## CoPd₅ intermetallic in P6̄2m, spins 120° spiral
DFT-PBEsol results
mean nearest-neighbour (NN) spacing: 2.679 Å

## Ga₂ZnSeTe₃ in C2
GLLB-SC results
remark: doubtful
m_h* (harmonic average over directions): 0.279 m_0

## MgCu₂WN₄ (magnesium copper tungsten nitride) in I4̄2m
PET-MAD-S 1.6 (machine-learned potential) results
cell volume per atom: 11.8 Å³/atom

## ZrGe₂SSe₅ in Cm
HSE06+D3 results
calculated bandgap: 0.77 eV

## MgCd3S3Se in Fmm2
DFT-HSE06 results
mass per unit volume: 5.464 g/cc
mean nearest-neighbour (NN) spacing: 2.686 Å
lattice parameter along the a axis: 7.717 Å
lattice parameter b: 10.94 Å
cell parameter along the c axis: 15.46 Å

## HgSiCl₆ in R3̄
GW (G0W0@r²SCAN) results
calculated smallest valence-to-conduction band gap at the same k-point: 3.567 eV

## Ba₃AsClBr₂ in P4/mmm, on the lattice of Sr3AsClBr2
PET-OMat-S (machine-learned potential) results
elastic stiffness c44: 6.59 GPa
ν_H: 0.342

## Zr₃NiO (zirconium nickel oxide) in Cmcm, +0.75% biaxial strain in the (010) plane
DFT-PBEsol results
elastic strain energy: 1.561 meV/atom
direction-averaged in-plane stress σ_ip (positive for tension): 2.209 GPa

## AmOBr, freestanding sheet, +0.75% biaxial strain in its plane
LDA+U+SOC results
ionization potential (IP): 6.38 eV

## Pt₂Pd₅ intermetallic in C2/m
DFT-r2SCAN results
calculated bandgap: 0.00 eV

## TiPd₃TeSe₇ in Cm
rev-vdW-DF2 results
heat of formation: -0.46 eV/atom

## Hf2IrSi2 in C2/m, at 4 GPa
DFT-r2SCAN results
mean density of states in a window of roughly ±0.2 eV centred on E_F: 0.416 states/eV per atom

## K₂UO₄ (potassium uranium oxide) in I4/mmm
DFT-HSE06 results
heat of formation: -2.79 eV/atom
measured: formation enthalpy = -1920.7 kJ/mol (298.15 K, solution calorimetry)

## PbTlI₂Br in Pmmm, at 1.5 GPa
GLLB-SC results
CBM effective mass: 0.59 m_0

## SnMg₃SeTe₃ in R3m
DFT-r2SCAN results
heat of formation: -0.86 eV/atom

## Zn₅BeS₄Te₂ in P3m1
HSEsol results
calculated smallest valence-to-conduction band gap at the same k-point: 1.161 eV